Ni$_3$S$_2$ (#63); DFT-PBEsol; electronic DOS in a window of about ±0.2 eV centered on the Fermi energy: 0.777 states/eV per atom
Al$_6$Te$_2$Se$_3$S (#156), +1% biaxial strain parallel to (0001); HSEsol; computed min. direct gap: 2.204 eV
BiSnIn (#62), +1.5% biaxial strain parallel to (010); MACE-MPA-0 (machine-learned potential); total energy per atom referenced to zero strain: 2.364 meV per atom; mean in-plane stress σ$_∥$ (positive = tensile): 0.836 GPa
Ba2Au3In4Ga (P-4m2), -1.5% biaxial strain in the (100) plane; DFT-r2SCAN (remark: doubtful); total energy per atom referenced to zero strain: 3.908 meV per atom
GaZr$_2$B (#166); DFT-HSE06; electronic DOS in a window of about ±0.2 eV centered on the Fermi energy: 0.382 states/eV per atom; average Fermi velocity: 5.403 10⁵ m/s; isotropic shear modulus μ (Hill approximation): 57.27 GPa; E$_{VRH}$: 146.2 GPa; elastic stiffness c11: 228.0 GPa; elastic stiffness c12: 59.93 GPa
Sr3Mn2FeO9 (P3m1); DFT-HSE06; computed electronic band gap: 0.0 eV
Pd5P (C2/m), on the lattice of Pd5As; DFT-HSE06; computed electronic band gap: 0.0 eV
HfNb3N2 (P4mm); DFT-HSE06 (remark: without LO-TO splitting); top zone-centre optical mode: 671 1/cm
Mg$_2$GeO$_4$ (#122); DD-r2SCANH; computed electronic band gap: 7.0 eV [experiment: Mg2GeO4 (spinel, Fd-3m): optical gap = 5.1 eV (film, spectroscopic ellipsometry)]
Ti3S3Se2Te (P3m1); rev-vdW-DF2; formation energy per atom: -1.2 eV/atom
Rh$_5$Pd$_3$W (#44); DFT-r2SCAN; electronic DOS in a window of about ±0.2 eV centered on the Fermi energy: 0.947 states/eV per atom
Sr$_3$Ge$_2$O$_7$ (#139); DFT-r2SCAN; computed electronic band gap: 2.2 eV